Calculated properties

- CaNi2GeAs [I4mm]: r2SCAN resistivity at 300 K of a square wire 8 nm wide in r2SCAN 32.8 μΩ cm
- GaSiO3 [P-31m]: r²SCAN+rVV10 shear modulus 79 GPa, Young's modulus 203 GPa
- orthorhombic calcium iridium oxide Ca<sub>2</sub>IrO<sub>5</sub> [Pnma]: HSE06 calculated band gap 1.85 eV
- Mg3Ag7Hg2 [C2/m]: r2SCAN density 9.34 g/cm³, energy above competing phases 11 meV/atom, cohesive energy 2.30 eV/atom, states at Fermi level 0.26 per eV per atom